bare (111)-oriented aluminum surface, C atom (in C12H10Co2O6; bonded to H, C and 2 Co) of reacted dicobalt hexacarbonyl tert-butylacetylene (rearranged), adsorbate coverage of 0.91 per nm² by PBEsol ΔSCF on r2SCAN+rVV10 geometries (remark: its lab check passed, but had no case like this; other products may be lower; a charge-transfer final state, so the main line may lie higher) => core-level C 1s binding energy (from the Fermi level, calibrated to one measured line) 284.17 eV
bare Ir(111), C atom (in C8H20N2Si; bonded to N and 3 C; C-N 1.51 Å, C-C 1.52 to 1.53 Å) of reacted SiH2(NHtBu)2 (split into C8H20N2Si (on Ir) and 2 × H (on Ir)), coverage 0.63 per nm² by RPBE ΔSCF on r2SCAN+rVV10 geometries (remark: its lab check passed, but had no case like this; other products may be lower) => core-level C 1s binding energy (from the Fermi level, calibrated to one measured line) 285.74 eV
GaN(0001) with NH3 adsorbed on a quarter of the first-layer Ga atoms and NH2 on all the others, C atom (in C5HF6O2, which has no bond to the surface; bonded to H and 2 C) of reacted hexafluoroacetylacetone (enol) (split into C5HF6O2 (with no bond to the surface) and H (on N)), adsorbate coverage of 0.95 per nm² by r2SCAN ΔSCF on r2SCAN+rVV10 geometries (remark: its lab check passed, but had no case like this; the slab has an unscreened polarization field; the slab's own field lowers the top's lines by roughly 0.2 eV against the substrate's; other products may be lower) => core-level C 1s binding energy (from the vacuum level of the adsorbate-free surface, calibrated to one measured line) 288.36 eV
bare Pnma-NiSi(010) (shortest cell edge along b), C atom (bonded to 3 H and C; one of 8 alike) of intact adsorbed Ti(OiPr)4, adsorbate coverage of 0.44 per nm² by RPBE ΔSCF on r2SCAN+rVV10 geometries (remark: its lab check passed, but had no case like this; the thin slab distorts; the surface is metastable, as it has a lower form; partly dissociated, with a bond stretched by over 18%) => core-level C 1s binding energy (from the Fermi level, calibrated to one measured line) 285.33 eV
bare, unpassivated (100) MgO, C atom (in a molecule with no bond to the surface; bonded to H, 2 C and Hf; one of 5 alike) of intact adsorbed HfCp(NMe2)3, adsorbate coverage of 0.71 per nm² by PBEsol ΔSCF on r2SCAN+rVV10 geometries (remark: its lab check passed, but had no case like this) => core-level C 1s binding energy (from the vacuum level of the adsorbate-free surface, calibrated to one measured line) 289.95 eV
a-Al2O3 (7.2 OH/nm²), C atom (in a molecule with no bond to the surface; bonded to H, 2 C and Ru; one of 5 alike) of intact adsorbed (2,4-dimethylpentadienyl)(ethylcyclopentadienyl)ruthenium, adsorbate coverage of 0.90 per nm² by PBEsol ΔSCF on r2SCAN+rVV10 geometries (remark: its lab check passed, but had no case like this; one small patch, and a learned potential made the glass; the surface is metastable, as it has a lower form) => core-level C 1s binding energy (from the vacuum level of the adsorbate-free surface, calibrated to one measured line) 289.70 eV
hydroxyl-terminated bixbyite Y2O3(111) with 3.1 bridging OH groups per square nanometer, C atom (in C2H6In; bonded to 3 H and In; C-In 2.17 Å) of the adsorbed product of the step O-H* + InMe3 → O-InMe2* + CH4, adsorbate coverage of 0.52 per nm² by PBEsol ΔSCF on r2SCAN+rVV10 geometries (remark: its lab check passed, but had no case like this; the product may have lower forms) => core-level C 1s binding energy (from the vacuum level of the adsorbate-free surface, calibrated to one measured line) 287.78 eV
bare θ-TaN(0001), ending in Ta, C atom (in C6MoO6; bonded to O and Mo, and to 3 Ta of the surface; one of 4 alike) of reacted Mo(CO)6 (split into C5MoO5 (on Ta) and CO (on Ta)), adsorbate coverage of 1.12 per nm² by RPBE ΔSCF on r2SCAN+rVV10 geometries (remark: its lab check passed, but had no case like this; the surface is metastable, as it has a lower form; other products may be lower) => core-level C 1s binding energy (from the Fermi level, calibrated to one measured line) 284.47 eV
(101)-oriented α-cristobalite SiO2 with a single-silanol surface concentration of 4.9 × 10¹⁴ cm⁻², C atom (in C7H14HfN3; bonded to H, 2 C and Hf; one of 5 alike) of the adsorbed product of the step O-Hf(C5H5)(NMe2)2* + N2H4 → O-Hf(C5H5)(NMe2)(NHNH2)* + HNMe2 (earlier: HfCp(NMe2)3 binds at O-H and loses NMe2 as HNMe2), adsorbate coverage of 0.61 per nm² by r2SCAN ΔSCF on r2SCAN+rVV10 geometries (remark: its lab check passed, but had no case like this; the product may have lower forms) => core-level C 1s binding energy (from the vacuum level of the adsorbate-free surface, calibrated to one measured line) 290.52 eV
hydroxylated wurtzite ZnO(0001), with 5.6 bridging OH per nm², C atom (in C5H13InNO; bonded to 2 H, C and In) of the adsorbed product of the step O-InMe(dmp)* + H2O → O-In(OH)(dmp)* + CH4 (earlier: InMe2(dmp) binds at O-H and loses Me as CH4; dmp = 3-dimethylaminopropyl), coverage 0.92 per nm² by HSE06 ΔSCF on r2SCAN+rVV10 geometries (remark: its lab check passed, but had no case like this; the slab has an unscreened polarization field; the slab's own field lowers the top's lines by roughly 0.2 eV against the substrate's; the product may have lower forms) => core-level C 1s binding energy (from the vacuum level of the adsorbate-free surface, calibrated to one measured line) 287.42 eV
Si(100)-(2×1), with one OH and one H on each dimer, and every OH on the same side of the row, C atom (bonded to 3 H and N; one of 6 alike) of intact adsorbed Al(NMe2)3, coverage 0.85 per nm² by HSE06 ΔSCF on r2SCAN+rVV10 geometries (remark: its lab check passed, but had no case like this; the surface is metastable, as it has a lower form; at best metastable, as a reacted form is lower) => core-level C 1s binding energy (from the vacuum level of the adsorbate-free surface, calibrated to one measured line) 289.75 eV
bare m-HfO2(-111) surface, C atom (in C2F3O2; bonded to 3 F and C) of reacted CF3COOH (split into C2F3O2 (on Hf) and H (on O)), adsorbate coverage of 0.76 per nm² by PBEsol ΔSCF on r2SCAN+rVV10 geometries (remark: its lab check passed, but had no case like this; other products may be lower) => core-level C 1s binding energy (from the vacuum level of the adsorbate-free surface, calibrated to one measured line) 297.30 eV
bare (111)-oriented copper surface, C atom (bonded to 3 H and O; one of 4 alike) of intact adsorbed Sn(OMe)4, adsorbate coverage of 1.14 per nm² by PBEsol ΔSCF on r2SCAN+rVV10 geometries (remark: its lab check passed, but had no case like this; partly dissociated, with a bond stretched by over 18%; the hole is probably overscreened in this small cell; a charge-transfer final state, so the main line may lie higher) => core-level C 1s binding energy (from the Fermi level, calibrated to one measured line) 286.21 eV
bare (110)-oriented molybdenum surface, C atom (bonded to O and Cr, and to 3 Mo of the surface; one of 3 alike) of intact adsorbed Cr(CO)6, adsorbate coverage of 0.89 per nm² by RPBE ΔSCF on r2SCAN+rVV10 geometries (remark: its lab check passed, but had no case like this) => core-level C 1s binding energy (from the Fermi level, calibrated to one measured line) 284.64 eV
clean β-Ga2O3(010) slab, C atom (in CH3; bonded to 3 H, and to Ga of the surface) of reacted GaMe3 (split into C2H6Ga (on O) and CH3 (on Ga)), adsorbate coverage of 0.73 per nm² by PBEsol ΔSCF on r2SCAN+rVV10 geometries (remark: its lab check passed, but had no case like this; the surface is metastable, as it has a lower form; other products may be lower) => core-level C 1s binding energy (from the vacuum level of the adsorbate-free surface, calibrated to one measured line) 289.24 eV
clean diamond C(100)(2×1), symmetric-dimer reconstruction, surface C atom (bonded to 3 C, and to O of the adsorbate; 0.1 Å above the adsorbate-free surface's top heavy atom) beside reacted H2O (split into OH (on C) and H (on C)), adsorbate coverage of 0.99 per nm² by PBEsol ΔSCF on r2SCAN+rVV10 geometries (remark: other products may be lower) => core-level C 1s binding energy (from the vacuum level of the adsorbate-free surface, calibrated to one measured line) 292.02 eV, core-level C 1s binding-energy shift (relative to the substrate's own line) 0.96 eV